With r2SCAN+rVV10, we obtain for the reaction O-H* + Ru(EtCp)2 → O-Ru(EtCp)* + EtCpH (Ru(EtCp)2 = bis(ethylcyclopentadienyl)ruthenium) at a full inhibitor layer of butanoic acid (bound by nPrCOOH + OH* → C4H7O2* + H2O; 3.4 per nm²) on amorphous SiO₂ surface with an OH density of 4.1 nm⁻² (1.45 nm² cell) (remark: one patch of a glass that a learned potential made; the slab has a lower form) a reacting H···C separation at the transition state of 1.37 Å, a reacting Ru···O separation at the transition state of 2.26 Å, a reacting O···H separation at the transition state of 1.31 Å, a shortest of the 5 reacting Ru–C distances at the transition state of 2.37 Å and a longest of the 5 reacting Ru–C distances at the transition state of 3.25 Å.